Computed values

| Crystal | Space group | System | Functional | E − E_fcc [meV per atom] |
|---|---|---|---|---|
| 4H-Ag | P63/mmc | started as P63/mmc | EAM (force field) | 0.17 |